Computed values

| compound | space group | system | method | density of states within about 0.2 eV of the Fermi level [states/eV per atom] |
|---|---|---|---|---|
| MgW4Ir5 | P4/mmm | (110) surface, 3.9 Å film | r²SCAN+D3(BJ) | 0.854 |
| MgScNi | - | (001) film, about 8 Å thick (on the ordered crystal's own axes), with In for the outermost Mg | HSEsol+SOC | 0.432 |